Simulation summary

Formula, Symmetry, Method, Result
Ga2Te2S3, C2/m, SevenNet-0+D3(BJ) (machine-learned potential), highest zone-centre vibration of the computed cell 323.4 cm⁻¹
CsLi2Cl3, "P-4m2, no. 115", PET-OMAD-S (machine-learned potential), highest zone-centre vibration of the computed cell 390.7 cm⁻¹
CsBeBr2Cl, "Cmc21, no. 36", PET-OMAD-S (machine-learned potential), highest zone-centre vibration of the computed cell 555.1 cm⁻¹; energy of mixing from CsBeCl3 and CsBeBr3 in the Cmc21 structure 0.070 meV/atom
SnGe2Si6C, "Cm, no. 8", PBEsol, highest zone-centre vibration of the computed cell 626.5 cm⁻¹; energy of mixing from Ge3Si6C and Sn3Si6C in the Cm structure -31.36 meV/atom